tetragonal CuCo (P4/nmm) by DFT (PBE) → free-carrier plasma energy in the ab plane 6.566 eV, free-carrier plasma energy in the c direction 5.744 eV, orientation-averaged ρλ product 6.971 10⁻¹⁶ Ω m², bulk resistivity × MFP, basal plane 6.217 10⁻¹⁶ Ω m², product of resistivity and electron mean free path along the c direction 9.203 10⁻¹⁶ Ω m², isotropic Poisson ratio (VRH) 0.313